Computed values

Ti2VTa2C5 (space group R-3m, no. 166), +3% (0001) biaxial strain, out-of-plane dimension fixed by DFT-PBE -> electronic density of states near the Fermi level (within about 0.2 eV) 0.391 states/eV per atom, strain energy E_s 37.64 meV/atom, average in-plane stress (σ_xx + σ_yy)/2 (tensile > 0) 18.21 GPa
AgCuIn2 (space group Pmm2, no. 25), under an applied pressure of 4 GPa by DFT-PBEsol -> electronic density of states near the Fermi level (within about 0.2 eV) 0.273 states/eV per atom, ⟨v_F⟩ 9.522 10⁵ m/s
FeCo2Ni (space group P2/m) by DFT-PBEsol -> electronic density of states near the Fermi level (within about 0.2 eV) 0.878 states/eV per atom, ⟨v_F⟩ 2.984 10⁵ m/s, spin polarisation in the vicinity of the Fermi level -59.67 %, largest on-site spin moment 2.527 μB, Drude plasma energy ħω_p averaged over directions 6.049 eV, product of resistivity and electron mean free path, averaged over directions 7.102 10⁻¹⁶ Ω m²
SnSi4C2Ge3 (space group Cm, no. 8), (001) plane strained biaxially by +2% by DFT-r2SCAN -> electronic density of states near the Fermi level (within about 0.2 eV) 0.033 states/eV per atom, strain energy E_s 9.455 meV/atom, average in-plane stress (σ_xx + σ_yy)/2 (tensile > 0) 4.208 GPa
B2 ruthenium monoaluminide by r2SCAN+rVV10 -> electronic density of states near the Fermi level (within about 0.2 eV) 0.753 states/eV per atom, ⟨v_F⟩ 5.845 10⁵ m/s
RuCo2Si6 (space group P-3m1, no. 164), +3% [0001] uniaxial strain, lateral dimensions fixed by DFT-PBEsol -> electronic density of states near the Fermi level (within about 0.2 eV) 0.347 states/eV per atom, strain energy E_s 9.343 meV/atom, longitudinal stress in uniaxial tension (+) or compression (−) 6.657 GPa
CaYb (space group Pmmn, no. 59), uniaxially strained by -2.25% along [100] by DFT-PBEsol (remark: doubtful) -> electronic density of states near the Fermi level (within about 0.2 eV) 1.025 states/eV per atom, strain energy E_s 1.427 meV/atom
PtSi (platinum monosilicide) (space group Pm-3m, no. 221), at the lattice parameters of CoSi by DFT-PBE -> electronic density of states near the Fermi level (within about 0.2 eV) 0.213 states/eV per atom, ⟨v_F⟩ 11.84 10⁵ m/s
CsRe2P2 (space group I4/mmm, no. 139), at the lattice parameters of CsMn2P2 by DFT-PBEsol -> electronic density of states near the Fermi level (within about 0.2 eV) 0.683 states/eV per atom
TaWSe4 (space group P-6m2), -1% uniaxial strain along [11-20] by PBE+D3(BJ) -> electronic density of states near the Fermi level (within about 0.2 eV) 0.430 states/eV per atom, strain energy E_s 1.155 meV/atom, longitudinal stress in uniaxial tension (+) or compression (−) -1.709 GPa
AgCdInSb2 (space group Cmc21, no. 36) by PBE+SOC -> electronic density of states near the Fermi level (within about 0.2 eV) 0.359 states/eV per atom
MnP-type nickel monogermanide by DFT-PBEsol -> electronic density of states near the Fermi level (within about 0.2 eV) 0.299 states/eV per atom
In2AlP2Sb (space group P3m1) by DFT-PBE (remark: doubtful) -> electronic density of states near the Fermi level (within about 0.2 eV) 0.037 states/eV per atom
Ag3Cd (space group P63/mmc, no. 194) by DFT-PBE -> electronic density of states near the Fermi level (within about 0.2 eV) 0.220 states/eV per atom
ZnInGe (space group F-43m, no. 216), at the lattice parameters of LiInGe by DFT (LDA) -> electronic density of states near the Fermi level (within about 0.2 eV) 0.478 states/eV per atom, ⟨v_F⟩ 9.772 10⁵ m/s
FeBC (space group P63mc, no. 186), at the lattice parameters of OsBC by LAK -> electronic density of states near the Fermi level (within about 0.2 eV) 0.142 states/eV per atom, spin polarisation in the vicinity of the Fermi level -85.60 %, largest on-site spin moment 3.085 μB